{"compound": "ordered In₀.₅Ga₀.₂₅Al₀.₂₅P", "space_group": "P3m1", "system": "at 2 GPa", "experimental value": "In0.5Ga0.25Al0.25P (alloy, F-43m) at ambient pressure: band gap = 2.25 eV (disordered alloy, at direct-indirect crossover composition)", "method": "PBEsol+SOC", "calculated band gap [eV]": 0.73}
{"compound": "TiWRhGa", "space_group": "Imm2", "method": "PBEsol", "calculated band gap [eV]": 0.00}